Computed values

| formula | case | functional | remark | result |
|---|---|---|---|---|
| amorphous In-Ga-Zn oxide (In:Ga:Zn = 2:2:1) | O atom (bonded to 2 In, 1 Ga and 1 Zn at 2.05 to 2.24 Å), defect-free, quenched sample 2 | r²SCAN with semicore states | such values missed their lab check; a learned potential made the glass | quadrupole coupling C_Q of ¹⁷O -3.23 MHz |
| P in place of one Cu atom 1.8 Å below the Cu(100) surface | - | BEEF-vdW on rescaled rev-vdW-DF2 geometries | the same calculation in rev-vdW-DF2 missed its lab check on pure metals | substitution energy (P taken from gaseous PH3 minus 3/2 H2, Cu returned to solid Cu) 0.18 eV; segregation energy (from the like site 5.4 Å deep, negative if this site is favored) 0.18 eV |
| vacancy-compensated Pr-doped Pca2₁ HfO2, Pr on 6.25% of cation sites and vacancies on 1.56% of O sites | zero external stress, one Hf30Pr2O63 SQS supercell, one domain, index 1 for the long axis and 3 for the polar axis, pointing along P relative to fluorite | LDA | not checked against measurements | piezoelectric constant d33 -3.1 pm/V; piezoelectric constant d31 -1.2 pm/V; piezoelectric constant d32 -2.2 pm/V; piezoelectric constant d15 -1.9 pm/V; piezoelectric constant d24 7.5 pm/V; piezoelectric constant d33,f of a clamped film (along c) -4.26 pm/V |
| pristine (-111) facet of m-HfO2 | surface Hf atom (bonded to 6 O, and to N of the adsorbate; 0.8 Å below the adsorbate-free surface's top heavy atom) beside intact adsorbed SiMe3(NMe2), surface concentration Γ = 0.76 nm⁻² | HSE06 ΔSCF on r²SCAN+rVV10 geometries | its lab check passed, but had no case like this; its calibration, in a metal, may not carry over; less sure for a transition metal in a compound | core-level Hf 4f7/2 binding energy (from the vacuum level of the adsorbate-free surface, calibrated to one measured line) 21.44 eV |
| dissociative electron attachment to gas-phase RhI(CO)3 yielding I⁻ and Rh(CO)3 | - | ωB97M-V//ωB97X-D3(BJ) | not checked against measurements | thermochemical threshold energy at 0 K -0.25 eV |
| amorphous Ga-Zn-O with Ga:Zn = 2:1 | O atom (bonded to 2 Ga at 1.84 to 1.89 Å), pristine, quenched model 2 | HSE06 on r²SCAN geometries | such values missed their lab check; a learned potential made the glass | quadrupole coupling C_Q of ¹⁷O 4.70 MHz |
| gas-phase ion-pair formation e⁻ + SnMe2Br2 → SnMe2Br⁺ + Br⁻ + e⁻ | - | ωB97M-V//ωB97X-D3(BJ) | not checked against measurements | thermochemical threshold energy at 0 K 7.09 eV |
| a-InGaZnO (In:Ga:Zn = 4:2:3) | O atom (of a hydroxyl; neighbours Ga at 1.93 Å (which has 4 O), In at 2.28 Å (6 O); H at 1.010 Å; 1.01 Å from the defect) at interstitial H (charge +1; as a hydroxyl; nearest metals Ga at 2.4 Å, In at 2.7 Å, Ga at 2.8 Å, In at 2.8 Å and In at 2.8 Å), 1 eV broadening applied, energy calibrant: measured ZnO peak | r²SCAN with half a core hole | such values missed their lab check; a learned potential made the glass | onset of the O K-edge absorption (where the cross-section reaches 0.25 Mb) 533.09 eV; centroid of the O K-edge absorption (over 528 to 548 eV) 539.89 eV; peak energy of the O K-edge absorption (1st of 2 peaks) 535.7 eV; peak energy of the O K-edge absorption (2nd of 2 peaks) 539.8 eV |